DFT results

Within DFT (PBEsol), LaScB2O6 (space group R-3) (-0.75% uniaxial strain along [11-20]) (remark: doubtful) is found to have a hole mass (harmonic mean over directions) of 1.778 m_e.
Cu2InAlS4 (space group P-3m1) was studied in DFT (PBE), where its elastic constant C13 equals 45.52 GPa, its elastic constant C33 equals 238.9 GPa, its elastic constant C44 equals 5.51 GPa and its Poisson's ratio (Hill average) equals 0.372.